Computed values

Crystal  Space group  Theory  C–H nearest-neighbor distance [Å]  C–C nearest-neighbor distance [Å]  C–S nearest-neighbor distance [Å]
C₄H₆S₄  P2₁/c  r2SCAN+rVV10  1.09  1.50  1.65